## Fr2Tl2I3Br in Pm, No. 6
HSE06 hybrid DFT results
shortest Tl–X distance (X in the first shell): 3.503 Å
longest Tl bond length in the first coordination shell: 3.675 Å

## CaTl2I4 in C2/m, No. 12
DFT (PBEsol) results
shortest Tl–X distance (X in the first shell): 3.358 Å
longest Tl bond length in the first coordination shell: 3.670 Å